Computed values

An ordered monolayer of the carboxylic acid C7H6O2 (R-COOH → RCOO* + H*, R = phenyl, H* on a surface anion) on bare tetragonal SrTiO3(001), TiO2-ended (3.3 molecules per nm², 1 per cell) was studied in BEEF-vdW on rev-vdW-DF2 geometries (remark: this kind of calculation missed its lab check; such changes were mostly too negative), where its ΔΦ (vacuum level shift, no band bending) equals -1.09 eV.
Within rev-vdW-DF2, an ordered monolayer of the phosphonic acid C12H11O3P (R-PO(OH)2 → RPO3H* + H*, R = biphenyl-4-yl, H* on a surface anion) on bare rutile TiO2(110) (5.23 molecules per nm², 2 per cell) (remark: this kind of calculation missed its lab check; sensitive to the slab's thickness; such changes were mostly too negative; not every molecule is bonded to the surface; protons moved, so the layer isn't quite the equation's product) is found to have a ΔΦ (vacuum level shift, no band bending) of -1.79 eV.
Within BEEF-vdW on rev-vdW-DF2 geometries, an ordered monolayer of the phosphonic acid C10H6F17O3P (R-PO(OH)2 → RPO3H* + ½ H2, R = 1H,1H,2H,2H-perfluorodecyl) on bare Cu(111) substrate (2.6 molecules per nm², 1 per cell) (remark: this kind of calculation missed its lab check; such changes were mostly too negative) is found to have a coating-induced work function change of -0.02 eV.
An ordered monolayer of the thiol C10H5F17S (R-SH → RS* + ½ H2, R = 1H,1H,2H,2H-perfluorodecyl) on bare Pt(111) (2.5 molecules per nm², 1 per cell) was studied in r²SCAN+rVV10 on rev-vdW-DF2 geometries (remark: this kind of calculation missed its lab check; such changes were mostly too negative), where its coating-induced work function change equals -0.72 eV.
Within r²SCAN+rVV10 on rev-vdW-DF2 geometries, an ordered monolayer of the amine C8H19N (R-NH2 → RNH2*, R = octyl) on bare WC(0001), ending in W (5.47 molecules per nm², 2 per cell) (remark: this kind of calculation missed its lab check; such changes were mostly too negative) is found to have a coating-induced work function change of -3.23 eV.
Within rev-vdW-DF2, an ordered monolayer of the carboxylic acid C5H10O2 (R-COOH → RCOO* + ½ H2, R = butyl) on bare Pd(111) substrate (5.09 molecules per nm², 1 per cell) (remark: this kind of calculation missed its lab check; r2SCAN+rVV10's magnetism here may be an artefact; such changes were mostly too negative) is found to have a coating-induced work function change of -1.42 eV.
An ordered monolayer of the sulfonic acid C10H5F17O3S (R-SO3H → RSO3* + H*, R = 1H,1H,2H,2H-perfluorodecyl, H* on a surface anion) on unmodified ZrO$_2$(001) in the monoclinic phase (2.48 molecules per nm², 2 per cell) was studied in rev-vdW-DF2 (remark: this kind of calculation missed its lab check; such changes were mostly too negative; the surface may rebuild to a lower form; includes a rearrangement of the surface), where its ΔΦ (vacuum level shift, no band bending) equals -0.24 eV.
Within rev-vdW-DF2, an ordered monolayer of the amine C6H7N (R-NH2 → RNH2*, R = phenyl) on bare Ru(10-10) (3.49 molecules per nm², 2 per cell) (remark: this kind of calculation missed its lab check; such changes were mostly too negative; a ring has leant over, and binds through its carbons) is found to have a coating-induced work function change of -2.01 eV.
Within optB88-vdW on rev-vdW-DF2 geometries, an ordered monolayer of the thiol C4H10S (R-SH → RS* + ½ H2, R = butyl) on bare (100)-oriented ZrN surface (3.18 molecules per nm², 1 per cell) (remark: this kind of calculation missed its lab check; such changes were mostly too negative; noisy by about 0.05 eV) is found to have a coating-induced work function change of 0.82 eV.
An ordered monolayer of the silanetriol C6H8O3Si (O-H* + R-Si(OH)3 → O-Si(OH)2R* + H2O, R = phenyl) on 4H-SiC(0001), with one OH on each top Si atom (3.49 molecules per nm², 2 per cell) was studied in r²SCAN+rVV10 on rev-vdW-DF2 geometries (remark: this kind of calculation missed its lab check; on the hexagonally stacked one of this polytype's two terraces; such changes were mostly too negative; the silanes aren't cross-linked; the uncoated slab has two close forms, which differ in work function), where its ΔΦ (vacuum level shift, no band bending) equals -0.06 eV.
Within rev-vdW-DF2, an ordered monolayer of the phosphonic acid C12H24F3O3P (R-PO(OH)2 → RPO3H* + ½ H2, R = 12,12,12-trifluorododecyl) on bare Co(0001) substrate (3.81 molecules per nm², 1 per cell) (remark: this kind of calculation missed its lab check; such changes were mostly too negative) is found to have a coating-induced work function change of -0.17 eV.
Within BEEF-vdW on rev-vdW-DF2 geometries, an ordered monolayer of the phosphonic acid C8H19O3P (R-PO(OH)2 → RPO3H* + ½ H2, R = octyl) on bare TiC(100) (4.29 molecules per nm², 2 per cell) (remark: this kind of calculation missed its lab check; such changes were mostly too negative) is found to have a coating-induced work function change of -0.07 eV.
An ordered monolayer of the alcohol C12H26O (R-OH → RO* + H*, R = dodecyl, H* on a surface anion) on bare (10$\bar{1}$0)-oriented AlN surface (4.32 molecules per nm², 2 per cell) was studied in optB88-vdW on rev-vdW-DF2 geometries (remark: this kind of calculation missed its lab check; such changes were mostly too negative), where its ΔΦ (vacuum level shift, no band bending) equals -0.18 eV.
An ordered monolayer of the amine C12H27N (R-NH2 → RNH2*, R = dodecyl) on bare GaN(10-10) (4.06 molecules per nm², 2 per cell) was studied in optB88-vdW on rev-vdW-DF2 geometries (remark: this kind of calculation missed its lab check; such changes were mostly too negative; protons moved, so the layer isn't quite the equation's product), where its ΔΦ (vacuum level shift, no band bending) equals -1.83 eV.
An ordered monolayer of the thiol C12H10S (R-SH → RS* + ½ H2, R = biphenyl-4-yl) on bare Ir(111) substrate (4.49 molecules per nm², 2 per cell) was studied in rev-vdW-DF2 (remark: this kind of calculation missed its lab check; such changes were mostly too negative), where its coating-induced work function change equals -2.19 eV.
Within r²SCAN+rVV10 on rev-vdW-DF2 geometries, an ordered monolayer of the thiol C10H5F17S (R-SH → RS* + H*, R = 1H,1H,2H,2H-perfluorodecyl, H* on a surface anion) on bare (1$\bar{1}$02) surface of α-Al$_2$O$_3$ (2.74 molecules per nm², 2 per cell) (remark: this kind of calculation missed its lab check; such changes were mostly too negative) is found to have a ΔΦ (vacuum level shift, no band bending) of 0.60 eV.
Within optB88-vdW on rev-vdW-DF2 geometries, an ordered monolayer of the alkyne C12H5F17 (R-C≡CH → RCC* + ½ H2, R = 1H,1H,2H,2H-perfluorodecyl) on bare Ni(111) substrate (3.21 molecules per nm², 1 per cell) (remark: this kind of calculation missed its lab check; such changes were mostly too negative; noisy by about 0.05 eV) is found to have a coating-induced work function change of -0.06 eV.
Within rev-vdW-DF2, an ordered monolayer of the phosphonic acid C12H27O3P (R-PO(OH)2 → RPO3H* + ½ H2, R = dodecyl) on bare Nb(110) (3.72 molecules per nm², 2 per cell) (remark: this kind of calculation missed its lab check; such changes were mostly too negative) is found to have a coating-induced work function change of -2.00 eV.
Within r²SCAN+rVV10 on rev-vdW-DF2 geometries, an ordered monolayer of the amine C18H39N (R-NH2 → RNH2*, R = octadecyl) on bare (110)-oriented RuAl surface (3.19 molecules per nm², 2 per cell) (remark: this kind of calculation missed its lab check; r2SCAN+rVV10's magnetism here may be an artefact; such changes were mostly too negative) is found to have a coating-induced work function change of -2.38 eV.
Within rev-vdW-DF2, an ordered monolayer of the phosphonic acid C10H6F17O3P (R-PO(OH)2 → RPO3* + H2, R = 1H,1H,2H,2H-perfluorodecyl) on bare (110)-oriented NiAl surface (2.47 molecules per nm², 2 per cell) (remark: this kind of calculation missed its lab check; such changes were mostly too negative) is found to have a coating-induced work function change of -0.19 eV.
An ordered monolayer of the thiol C6HF5S (R-SH → RS* + H*, R = pentafluorophenyl, H* on a surface anion) on unmodified HfO$_2$(001) in the monoclinic phase (3.79 molecules per nm², 2 per cell) was studied in rev-vdW-DF2 (remark: this kind of calculation missed its lab check; such changes were mostly too negative; the surface may rebuild to a lower form), where its ΔΦ (vacuum level shift, no band bending) equals 0.51 eV.
An ordered monolayer of the phosphonic acid C11H23O3P (R-PO(OH)2 → RPO3H* + ½ H2, R = undec-10-enyl) on bare Rh(111) substrate (4.02 molecules per nm², 1 per cell) was studied in optB88-vdW on rev-vdW-DF2 geometries (remark: this kind of calculation missed its lab check; such changes were mostly too negative; noisy by about 0.05 eV), where its coating-induced work function change equals -1.43 eV.
An ordered monolayer of the thiol C7H8S (R-SH → RS* + ½ H2, R = benzyl) on bare Ag(111) substrate (4.63 molecules per nm², 2 per cell) was studied in BEEF-vdW on rev-vdW-DF2 geometries (remark: this kind of calculation missed its lab check; without the metal adatoms that real thiolates bind; such changes were mostly too negative), where its coating-induced work function change equals -0.48 eV.
Within r²SCAN+rVV10 on rev-vdW-DF2 geometries, an ordered monolayer of the thiol C12H26S (R-SH → RS* + ½ H2, R = dodecyl) on bare β-Mo$_2$N(001) (5.54 molecules per nm², 1 per cell) (remark: this kind of calculation missed its lab check; r2SCAN+rVV10's magnetism here may be an artefact; such changes were mostly too negative) is found to have a coating-induced work function change of -0.58 eV.
Within BEEF-vdW on rev-vdW-DF2 geometries, an ordered monolayer of the thiol C11H24OS (R-SH → RS* + ½ H2, R = 11-hydroxyundecyl) on bare Al(111) substrate (3.63 molecules per nm², 1 per cell) (remark: this kind of calculation missed its lab check; such changes were mostly too negative; a thicker slab binds a little more weakly) is found to have a coating-induced work function change of -1.20 eV.
An ordered monolayer of the alcohol C10H5F17O (R-OH → RO* + ½ H2, R = 1H,1H,2H,2H-perfluorodecyl) on bare Au(111) (2.75 molecules per nm², 1 per cell) was studied in r²SCAN+rVV10 on rev-vdW-DF2 geometries (remark: this kind of calculation missed its lab check; such changes were mostly too negative; without the herringbone reconstruction), where its coating-induced work function change equals 0.66 eV.
Within optB88-vdW on rev-vdW-DF2 geometries, an ordered monolayer of the carboxylic acid C9H18O2 (R-COOH → RCOO* + H*, R = octyl, H* on a surface anion) on adsorbate-free rutile-type SnO$_2$(110) (3.11 molecules per nm², 2 per cell) (remark: this kind of calculation missed its lab check; sensitive to the slab's thickness; such changes were mostly too negative) is found to have a ΔΦ (vacuum level shift, no band bending) of -1.77 eV.
Within rev-vdW-DF2, an ordered monolayer of the phosphonic acid C12H11O3P (R-PO(OH)2 → RPO3H* + ½ H2, R = biphenyl-4-yl) on bare Ta(110) substrate (5.21 molecules per nm², 2 per cell) (remark: this kind of calculation missed its lab check; such changes were mostly too negative; a proton has passed between the heads, so the equation gives their average form) is found to have a coating-induced work function change of -2.77 eV.
Within r²SCAN+rVV10 on rev-vdW-DF2 geometries, an ordered monolayer of the carboxylic acid C7HF5O2 (R-COOH → RCOO* + ½ H2, R = pentafluorophenyl) on bare W(110) substrate (4.04 molecules per nm², 2 per cell) (remark: this kind of calculation missed its lab check; such changes were mostly too negative) is found to have a coating-induced work function change of -0.26 eV.
Within optB88-vdW on rev-vdW-DF2 geometries, an ordered monolayer of the alcohol C12H26O (R-OH → RO* + ½ H2, R = dodecyl) on bare TiN(100) (3.74 molecules per nm², 1 per cell) (remark: this kind of calculation missed its lab check; such changes were mostly too negative; noisy by about 0.05 eV) is found to have a coating-induced work function change of 0.03 eV.